DFT results

Ti-substituted Hf0.5Zr0.5O2 with the tetragonal P42/nmc structure and an Ti cation fraction of 6.25%, in-plane lattice fixed to the polar phase's (111) plane at +1% biaxial strain, most stable orientation of this phase, one Hf15Zr15Ti2O64 special quasirandom structure; r2SCAN+rVV10; CN_eff(O) 3.1; mean O bond length 2.114 Å
Si-doped InP (F-43m, 7.3×10²⁰ cm⁻³, 3.7% of In sites substituted), ordered neutral dopants, r2SCAN+rVV10 lattice parameters of the pristine host, spin-orbit coupling neglected; HSE06 on r2SCAN geometries (remark: this method missed its lab check); ΔEBM (pristine host, rigid-band model, equal electron density) 1.114 eV; rigid-band conductivity effective mass of the pure host at the same free-electron density 0.273 m_e; unscreened ħω_p (undoped host, rigid bands, same electron concentration) 1.92 eV
α-cristobalite SiO2(101) surface with 4.9 single silanol groups per nm², band of the antisymmetric deformation of CH3 bonded to C (2 modes per cell) at the reacting site after the step O-H* + Ru(EtCp)(dmpd) → O-Ru(EtCp)* + Hdmpd (dmpd = 2,4-dimethylpentadienyl), slab model with a cell area of 1.6 nm²; r2SCAN+rVV10 (remark: such values missed their lab check in r2SCAN+rVV10; the product may have lower forms); ν̃_harm of the band's lowest-wavenumber component 1485 cm^-1; upper end of the band's harmonic frequency range 1501 cm^-1
amorphous Al2O3 with 7.2 OH per nm², reaction AlMe3 → AlMe2* + Me* (AlMe3 = trimethylaluminium) at a full inhibitor layer of (dimethylamino)trimethylsilane (bound by SiMe3(NMe2) + H* → SiC3H9* + C2H7N; 2.7 per nm²), 1.11 nm² cell, gas at 10 Pa; transition-state theory on r2SCAN+rVV10 (remark: not checked against measurements; a higher saddle may lie on the way; no saddle was found; one patch of a glass that a learned potential made; the product can fall back, so it assumes a further step that takes 1 s; the products lie above the transition state; the slab has a lower form; with estimated vibrations); lg(r_net / s⁻¹) per site, competing pathways excluded, T = 150 °C -18.3; lg(r_net / s⁻¹) per site, competing pathways excluded, T = 250 °C -17.8; lg(r_net / s⁻¹) per site, competing pathways excluded, T = 350 °C -17.5